- GeRuO4 in I41md, tetragonal: HSE06 hybrid DFT calculated minimum direct band gap 2.16 eV
- intermetallic Co15Ni2Pd in P-62m, hexagonal: r2SCAN meta-GGA shear modulus G 77 GPa, Young modulus 207 GPa
- barium lanthanum gallium arsenide BaLa2Ga2As4 in R-3m, rhombohedral: r2SCAN meta-GGA E_f -1.14 eV per atom
- platinum tin oxide PtSnO4 in P2/m, monoclinic: HSE06 hybrid DFT calculated VBM–CBM gap 1.54 eV
- Cs2SbICl5(1 0 0) surface in P4/mmm, tetragonal: r2SCAN meta-GGA (remark: may be polar) γ_surf 0.12 J m-2
- GeIrF8 in C2/c, monoclinic: r2SCAN meta-GGA calculated VBM–CBM gap 0.77 eV
- gadolinium tantalum oxide GdTaO4 in P21/c, monoclinic: r2SCAN meta-GGA shear modulus G 43 GPa, Young modulus 117 GPa
- BeB4O6(OH)2 in P21: r2SCAN meta-GGA mass density 2.87 g/cm^3, energy above the convex hull of competing phases 24 meV/atom, cohesive energy 6.04 eV per atom
- YScTe3 in C2/c: r2SCAN+rVV10 E_f -1.55 eV per atom
- MgLi5SbTe2(10-12) surface in P-3m1, trigonal: r2SCAN+rVV10 γ_surf 0.40 J m-2
- Y9Sb7O24 in R3, rhombohedral: diffusion Monte Carlo on cohesion (with LDA's fixed nodes, against r2SCAN) diffusion Monte Carlo correction to the cohesive energy 0.02 eV per atom
- MgIBr(0001) surface in P3m1, trigonal: r2SCAN+rVV10 γ_surf 0.10 J m-2
- Mn3Li8Ge4O15 in Cm, monoclinic: HSE06 hybrid DFT (remark: the magnetic order is undecided) magnetic moment per atom 0.17 μ_B/atom
- nickel rhodium tantalum oxide Ni4RhTaO8 in Immm, orthorhombic: r2SCAN+U E_f -1.56 eV per atom
- Fr4Sr3CaBi4 in Pm: HSE06 hybrid DFT HSE06 bulk modulus 18 GPa, modulus of rigidity from HSE06 10 GPa, Young's modulus E from the HSE06 hybrid functional 26 GPa
- calcium tantalum oxide CaTa2O6 in Pmc21, orthorhombic: HSE06 hybrid DFT calculated VBM–CBM gap 4.57 eV; vs measured: CaTa2O6 (phase not stated): band gap = 4.0 eV
- BaGe2O4 in P212121, orthorhombic: r2SCAN meta-GGA cell volume per atom 17.5 Å³/atom
- Cu4O3 in I41/amd: r2SCAN+U+rVV10 bulk modulus B0 142 GPa
- AlSbO3S in P-1, triclinic: r2SCAN+rVV10 mass density 3.77 g/cm^3, energy above the convex hull of competing phases 45 meV/atom, cohesive energy 5.03 eV per atom
- BaTcO3 in Pm-3m, double counting: following, bands: r2scan, kelvin: 600: r2SCAN+DMFT at 600 K proportion of states on the magnetic ions at the poorer edge of the DMFT band gap, defined as 0 if the gap is absent or set by a broad band 73 %
- thallium indium aluminum selenide TlIn3Al4Se8 in P-1, triclinic: r2SCAN+rVV10 E_f -0.83 eV per atom
- sodium molybdenum oxide NaMoO2 in R-3m, rhombohedral: r2SCAN meta-GGA E_f -1.82 eV per atom
- HgAuSr2GeAs in Pmma, orthorhombic: r2SCAN+rVV10 mass density 7.83 g/cm^3, energy above the convex hull of competing phases 27 meV/atom, cohesive energy 3.42 eV per atom, N(EF) 0.08 per eV per atom
- lithium thallium bromide LiTlBr4 in I-4, tetragonal: r2SCAN+rVV10 calculated minimum direct band gap 2.09 eV
- TiP2S6 in Fdd2: r2SCAN meta-GGA bulk modulus B0 14 GPa
- titanium iron hydride TiFe2H6 in P6/mmm, hexagonal: a learned potential, on a structure that the potential relaxed and DFT didn't equilibrium volume V0 from ML force field relaxation only (no DFT relaxation) 6.55 Å³/atom, ΔEf with both energy and relaxation from an ML potential instead of DFT 0.079 eV per atom, energy relative to competing phases from a machine-learning potential, on a geometry optimized with the potential but not with DFT 247 meV/atom
- copper molybdenum oxide CuMoO3 in P-1, triclinic: r2SCAN meta-GGA E_f -1.56 eV per atom
- chromium molybdenum nitride CrMoN2 in Pmn21, orthorhombic: r2SCAN meta-GGA mass density 7.72 g/cm^3, energy above the convex hull of competing phases 45 meV/atom, cohesive energy 5.33 eV per atom
- hafnium vanadium nitride Hf2VN4 in Pnma, orthorhombic: r2SCAN+rVV10 mass density 10.65 g/cm^3, energy above the convex hull of competing phases 103 meV/atom, cohesive energy 6.96 eV per atom, N(EF) 0.19 per eV per atom
- V2MoIn in Fm-3m, (110) surface: r2SCAN meta-GGA workfunction 4.40 eV
- bismuth chromium sulfide Bi2CrS4 in Pm, monoclinic: r2SCAN+rVV10 (remark: the magnetic order is undecided) maximum magnetic moment on an individual atom 2.76 μ_B, spontaneous magnetization 0.08 T, abs(P(EF)) 1 %, energy gain of the FM state over the most stable alternative spin configuration -3 meV per magnetic atom
- CoGeNS2 in Pmn21, orthorhombic: r2SCAN+rVV10 cell volume per atom 14.8 Å³/atom